Q: What does r2SCAN meta-GGA give for a neutral Hf-site vacancy in Heusler AlCo2Hf (simulation box of 32 atoms)?
A: The mean outward relaxation of the nearest neighbours around the defect is -0.091 Å and the greatest distance moved by any host atom is 0.091 Å.

Task: estimate the r2SCAN meta-GGA result for the GaCoFe4 (110) surface [#123] (thickness t = 8.1 Å).
Answer: magnetic moment 2.1 μ_B/atom

Task: estimate the GGA-PBEsol result for ZnAg4La [#216].
Answer: lattice parameter along the a axis 7.791 Å

Task: estimate the r2SCAN+D3(BJ) result for the (100) surface of ScTiN [Pnma] (5.3 Å film) (remark: doubtful: the cells may differ in a second way, such as a distortion that only some of them made, so their differences needn't come from the stated change).
Answer: γ_surf 2.0 J/m2

Task: estimate the DFT-LDA result for the (010) surface of InBi [Pmmn] (11.3 Å film) (remark: doubtful: it includes the strain energy of another functional's geometry).
Answer: γ_surf 0.5 J/m2

Q: What does mBEEF give for Pd4P [#88] (remark: doubtful: it includes the strain energy of another functional's geometry)?
A: The enthalpy of formation is -0.4 eV per atom.

Task: estimate the r2SCAN meta-GGA result for Ta10AlZn [C2/m].
Answer: average nearest-neighbor distance around Al (CN = 14) 3.012 Å and average nearest-neighbor distance around Zn (CN = 14) 3.015 Å

Task: estimate the GGA-PBEsol result for an O dopant on a N site (site 3 of 3) in VTi4C2N3 [#160] (1 out of 12).
Answer: electronic DOS in a window of about ±0.4 eV centered on the Fermi energy 0.378 states/eV per atom

Q: What does r2SCAN meta-GGA give for a neutral Ti antisite on the Te site in a sheet of TiZrSe2Te2 (36-atom cell, μi = μi(pure element))?
A: The E_form is 2.3 eV.

Task: estimate the SCAN+rVV10 result for NiSrBaF6 [#156].
Answer: V/N 13 A^3/atom

Q: What does HSE06 hybrid DFT give for a neutral Ta-on-Zr antisite in a sheet of Zr2TaS6 (27-atom cell, from the pure elements) (remark: doubtful: it includes the strain energy of another functional's geometry)?
A: The E_form is 1.6 eV.

Q: What does GGA-PBEsol give for a neutral Sc-site vacancy (15-fold site) in PtSc3C [#74] (30-atom cell, μi = μi(pure element))?
A: The E_form is 3.4 eV.

Q: What does GGA-PBEsol give for the (110) surface of MgZrPtAg [F-43m] (4.6 Å film)?
A: The γ_surf is 1.4 J/m2.

Task: estimate the GGA-PBEsol result for a neutral La vacancy in CaLaN4 [C2] (24-atom cell, from the pure elements).
Answer: E_form 4.3 eV

Q: What does HSE06 hybrid DFT give for CaBa8Se3Te6 [#157]?
A: The mh* (harmonic average over directions) is 0.446 m_e and the ΔE_mix vs. P-3m1 Ca3SeTe2 and P-3m1 Ba3SeTe2 is 17.91 meV atom⁻¹.

Q: What does GGA-PBEsol give for the Fe2P2O7 (010) surface [#12] (thickness t = 4.0 Å)?
A: The VBM depth below vacuum is 4.9 eV.